Within GGA-PBEsol, Ti₂Hf₂CN (Cmmm) is found to have a lowest zone-center optical phonon frequency (negative if imaginary) of 74.09 cm-1, an EPC constant λ of 0.336 and an electronic mean free path at T = 300 K of 5.753 nm.